Calculated properties

r²SCAN+U run on KMnPO4·H2O (space group Pmn21) finished: E(VB) − E(VB−1) in the spin channel of the valence-band maximum = 0.11 eV
r²SCAN+U run on LiPaMoO4 (space group C2/m, no. 12) finished: electron effective mass along the b axis = 3.2 m_e, electron m* at 11° relative to the a axis = 7.0 m_e, electron effective mass at 11° from c* = 14 m_e
r²SCAN+rVV10 run on C18H6S3 (space group P2_1, no. 4) finished: CB effective mass me* at 15° from the a* direction = 7.2 m_e, electron effective mass along the b axis = 9.9 m_e, effective mass mn* for electrons 15° away from the c axis = 19 m_e
DFT (r2SCAN) run on BaPt3Ge2 (space group C2/m) finished: density of states at the Fermi level with spin-orbit coupling = 0.50 per eV per atom